Simulation summary

compound & system & functional & remark & E$_{TS}$(covered) − E$_{TS}$(clean), both relative to the gas phase [eV] \\
\hline
Ta(CH$_3$)$_3$Cl$_2$* → Ta(CH$_3$)$_3$Cl* + Cl* on Al$_3$Ta(110), Al-terminated, 7.2 CH$_3$ nm⁻² precoverage & slab cell with a surface area of 1.4 nm² & rev-vdW-DF2 & this method missed its lab check on clean surfaces' barriers; the layer has a lower arrangement that the search missed; only an estimate, as no saddle converged; it binds differently on the clean surface & 1.63 \\